First-principles data

splitting of CH3CH* into CH3* + CH* on the mixed aluminum/scandium-terminated Al3Sc(111) surface | harmonic transition-state theory on r2SCAN+rVV10//rev-vdW-DF2 (remark: the same calculation in rev-vdW-DF2 missed its lab check on barriers) | log10(k1/s⁻¹), forward step, T = 200 °C: -6.0 | log10(k1/s⁻¹), forward step, T = 300 °C: -2.4 | log10(k1/s⁻¹), forward step, T = 400 °C: 0.1 | log10 kb (s⁻¹ per site, unit coverages) at 300 °C: 0.4
interstitial C near SiO2 on the (0001) and (000-1) faces of 4H-SiC, 2.4 Å into the 4H-SiC from interface 2, the C face, (000-1), of 4H-SiC against SiO2, bonded to 2 C at charge +2, bonded to 2 C + 2 Si at charge -2 | DFT-HSE06 (remark: one site in one model) | total spin magnetic moment (q = +1): 1 Bohr magnetons | shortest bond length of the C atom, to C, charge state +1: 1.346 Å | net atomic charge on the C atom from IAO population analysis, charge state +1: -0.04 e | largest Hirshfeld-projected spin on any one atom, an C atom, charge state +1: 0.37 Bohr magnetons
α-quartz GeO2 in P3121, #152, V(Ge) defect, charge -1, spin 1/2, about C1 symmetry, nucleus: O with 1 Ge at 1.77 Å, with the most spin | DFT-HSE06 (remark: this charge is never the stable one) | ¹⁷O A-tensor eigenvalue of smallest magnitude: 101 MHz | oxygen-17 hyperfine interaction tensor eigenvalue with the middle absolute value: 104 MHz | largest-magnitude principal value of the ¹⁷O hyperfine tensor: -313 MHz | core-polarisation term of the isotropic ¹⁷O HFCC: 118 MHz
H/Si(111), reaction Si3H8(g) + H* → Si2H5* + SiH4(g) (exchange with a surface group; the molecule's Si atom gives one of its own H atoms to the leaving group, and takes the surface's) at a surface Si atom, 1.15 nm² cell | HSE06-D3(BJ)//r2SCAN+rVV10 with a CCSD(T) cluster correction (remark: not checked against measurements; the saddle covers only part of the step) | intrinsic activation energy (adsorbed state to transition state): 1.79 eV | energy of the transition state with respect to the infinitely separated reactants: 1.36 eV | reverse barrier from the adsorbed products: 2.11 eV | overall activation energy (maximum energy increase from any state to any later state, including desorption): 1.79 eV
amorphous phase of AlN, reaction Al-N + H2 → Al-H + H-N of one molecule with one Al-N bond, at one 1.97 Å bond picked as typical, with the attacked Al bonded to 4 N, and the leaving N to 4 Al at angles of 89°, 107° and 112° to the bond | PBE0-D3(BJ) on r2SCAN+rVV10 geometries (remark: the same calculation in r2SCAN+rVV10 missed its lab check on reaction energies; a learned potential made the glass; other bonds change too; the search is unsure in glasses with a metal) | energy of reaction from the separated gas molecule and glass, negative when energetically favored: 0.69 eV
the gas-phase dissociation AlMe2(OH)⁺ → AlMe(OH) + CH3⁺ | ωB97M-V//ωB97X-D3(BJ) (remark: not checked against measurements) | energy change on dissociation at 0 K: 4.17 eV
loss of one H atom from adsorbed NH3 to the Mo(110) surface, leaving NH2* and H*, at a CO precoverage of 12.5 per nm², 1.12 nm² cell | optB88-vdW//rev-vdW-DF2 (remark: not checked against measurements; the products may have a lower form, or attract) | reaction energy with each species adsorbed separately: 0.32 eV
Ge-N cleavage by F⁻(aq) in Ge(OH)3-NH2 (oxidized Ge nitride surface, cluster model), 3 further explicit waters, etchant at 1 mol/L, associative path | PBE0-D3(BJ)/SMD//B3LYP-D4 (remark: this method missed its lab check) | G_rel of the 3rd intermediate (adduct, T = 25 °C, zero at isolated reactants): 22.6 kJ/mol | ΔG_TS4 relative to the sum of the isolated reactants (Ge-N scission, T = 25 °C): 37.2 kJ/mol | ΔG of the product complex vs. separated reactants (25 °C): -4.7 kJ/mol